Task: estimate the HSE06@PBE result for SnPbTe2 (110) in P4/mmm, tetragonal (16.2 Å film).
Answer: electron affinity 3.65 eV